boron nitride (BN) (F-43m, no. 216), gold replacing boron
functional: DD-RSH-CAM
distance from the Au atom to its nearest neighbour, N (charge +2): 1.89 Å
displacement of the Au atom from the lattice site (charge +2): 0.01 Å
distance from the Au atom to its nearest neighbour, N (charge +1): 1.92 Å
displacement of the Au atom from the lattice site (charge +1): 0.01 Å
distance from the Au atom to its nearest neighbour, N (charge 0): 1.92 Å
displacement of the Au atom from the lattice site (charge 0): 0.09 Å